We ran r2SCAN ΔSCF on the point defect Ge_{Zn} in zinc-blende ZnSe [F4̄3m] (charge +2, atom: Ge with 4 Se at 2.41 Å, part of the defect) (remark: such values missed their lab check) and found that its initial-state Ge 2p binding-energy shift with respect to the Ge_Zn defect with charge 0 is 2.38 eV.